* bixbyite In2O3 (Ia-3), Ir on In's site, charge +3, spin 3/2, on the In site with 6 O at a mean 2.18 Å, about S6 symmetry, nucleus: In with 6 O at 2.12 to 2.26 Å, 6.12 Å from the atom with the most spin, mean of 6 alike: DD-PBE0 on HSE06 geometries e²Qq/h of ¹¹⁵In 104 MHz, local spin population from Voronoi analysis 0.000 electrons
* InGaZnO4 (P2/m), Al on Zn's site next to Li on Zn's site, Ga and Zn ordered in rows, charge +1, spin 1/2, about C1 symmetry, nucleus: In with 6 O at 2.15 to 2.26 Å, 3.12 Å from the atom with the most spin: r2SCAN on HSE06 geometries e²Qq/h of ¹¹⁵In 197 MHz, local spin population from Voronoi analysis -0.003 electrons
* wurtzite GaN (P63mc), Cd on Ga's site next to In on Ga's site, charge 0, spin 1/2, about Cs symmetry, nucleus: In with 4 N at 2.10 to 2.11 Å, part of the defect, 5.15 Å from the atom with the most spin: r2SCAN on HSE06 geometries e²Qq/h of ¹¹⁵In 45.9 MHz, local spin population from Voronoi analysis 0.002 electrons
* monoclinic hafnia, complex formed by hafnium-site indium and hafnium-site lanthanum, charge -1, spin 1/2, about C1 symmetry, nucleus: In with 6 O at 2.08 to 2.26 Å, part of the defect, 2.69 Å from the atom with the most spin: HSE06 (remark: this charge is never the stable one) e²Qq/h of ¹¹⁵In -83.8 MHz, EFG asymmetry parameter η 0.60, local spin population from Voronoi analysis -0.006 electrons, s-projected spin magnetization within the atom's PAW sphere -0.003 electrons, local p-channel spin population (PAW-sphere projection) -0.004 electrons